[rev-vdW-DF2] PbSb2Te4 in #166: density ρ = 6.863 g cm⁻³, mean nearest-neighbour (NN) spacing = 3.109 angstrom, lattice parameter a = 4.393 angstrom, unit cell dimension c = 41.74 angstrom, mean distance d_avg of the 6 nearest atoms from the Pb site = 3.228 angstrom; vs measured: a = 4.351, c = 41.712 Å (trigonal)
[DFT-PBEsol] Ga2CaC2 in #10: near-Fermi-level density of states (DOS, window half-width ≈ 0.2 eV) = 0.319 states/eV per atom
[DFT-PBE] cubic perovskite NbSrO3, (110) in-plane biaxial strain of -1.5%: density ρ = 5.760 g cm⁻³, mean nearest-neighbour (NN) spacing = 2.178 angstrom, shortest center-to-vertex distance in the Sr coordination polyhedron = 2.829 angstrom, maximum distance from Sr to its first-shell neighbors = 2.911 angstrom, ε⊥ (normal to the (110) plane) = 1.361 %
[MACE-MPA-0 (machine-learned potential)] Mg3Si2GeAs6 in #157 (remark: without LO-TO splitting): ω_max(Γ) = 405 cm^-1